Calculated properties

PBEsol predicts that oxygen-site nitrogen (N_O) (3-fold site) in indium copper oxide (InCu7O4) [C2/m] (1 in 8) has a ΔE_sub of 2.53 eV.

PBE+D3(BJ) predicts that Al2SeS [P-6m2] has a cell length a of 3.637 Å and a c-axis lattice parameter of 16.04 Å.

r2SCAN gives copper-site gallium (Ga_Cu) in copper cobalt sulfide (CuCo2S4) [I4_1/amd] (1 in 4) a ΔE_sub of -1.02 eV.

PBEsol predicts that cadmium magnesium oxide (CdMg3O4) [Amm2] has a relative permittivity ε_r (electronic contribution, averaged over directions) of 3.501 and a n_∞ (orientational average) of 1.871.

PBEsol predicts that carbon-site nitrogen (N_C) in niobium carbide (Nb2C) [P-3m1] (25% N) has an average DOS within approximately ±0.4 eV of the Fermi level of 0.456 states/eV per atom.

PET-OMat-S (machine-learned potential) gives Mg substituting for In (next to 4 As) in In2Ga2As3Sb [R3m] (1 in 8) a ΔE_sub of -0.26 eV.

PBEsol gives a neutral zirconium-on-hafnium antisite defect (Zr_Hf) in hafnium zirconium indium nitride (Hf6ZrInN8) [I4/mmm] (32-atom cell) an average outward movement of the atoms coordinating the defect site of 0.033 Å and a largest displacement of a host atom of 0.033 Å.

AM05 predicts that a (11-20)-oriented slab of tantalum carbide (TaC) (about 8 Å thick, with W for the outermost Ta) has an average DOS within approximately ±0.2 eV of the Fermi level of 0.576 states/eV per atom.

PBE predicts that a sheet of Bi3SbTe4Se2 (remark: doubtful) has an electron affinity of 4.39 eV.

r2SCAN gives Pb8SeS3Te4 [I4/mmm] a calculated band-gap energy of 0.31 eV.

r2SCAN predicts that the (001) surface of galena (PbS) [Fm-3m] (12.0 Å film) (remark: doubtful: it includes the strain energy of another functional's geometry) has a specific surface energy of 0.20 J/m2.

r2SCAN gives the neutral barium vacancy (V_Ba) in intermetallic BaAu2 [P6/mmm] (36-atom cell) an average DOS within approximately ±0.4 eV of the Fermi level of 0.262 states/eV per atom.

r2SCAN predicts that nitrogen-site carbon (C_N) (site 3 of 3) in hafnium titanium nitride (HfTi4N5) [R-3m] (20% C) has a cell length a of 3.054 Å, a c-axis lattice parameter of 37.35 Å, a doped-site bond distance d_avg, averaged over the 6 nearest neighbours of 2.141 Å and a ΔV/V (per-atom volumes) of 1.293 %.

rev-vdW-DF2 predicts that a two-dimensional crystal of CrPCl [P3m1] (4 layers) has a ⟨d_NN⟩ of 2.354 Å, a z_max − z_min of the atomic positions of 19.23 Å and an average layer spacing d_avg of 5.536 Å.

PBE gives a (010) slab of intermetallic MgYRu [Cmcm] (4.5 Å film) (remark: doubtful: it includes the strain energy of another functional's geometry) a specific surface energy of 1.26 J/m2.

PBE predicts that the (100) surface of CoCuSi2 [Pmn21] (6.8 Å film) has a specific surface energy of 1.68 J/m2.